Computed values

Crystal, Symmetry, Theory, Hyperbolic spectral bandwidth Δ(ħω) [eV], Interband ε_2 averaged over 800–2500 nm
Y5ZrN6, C2/m, r2SCAN, 0.00, 1.2
La2Ag5Zn5, Pmmm, r2SCAN, 0.00, 43
Pd5Pt4Al4, I4/m, r2SCAN, 0.00, 36
Mg3PdIn, C2/m, r2SCAN, 0.00, 44
YBiS, P4/nmm, r²SCAN+rVV10, 1.54, 1.8
Zn6Ga8Al, P-31m, r2SCAN, 0.00, 61
Sc2HfB6, P6/mmm, r2SCAN, 0.00, 8.5
Sr2Pt3Zn5, Ibam, r2SCAN, 0.00, 41
ScAgGa4, Immm, r2SCAN, 0.00, 46
Fe3Al (triiron aluminide), R-3m, r2SCAN, 0.00, 41
YAg7Ga5, Imm2, r2SCAN, 0.00, 64
CaLaCu2Ga2, P-3m1, r2SCAN, 0.00, 31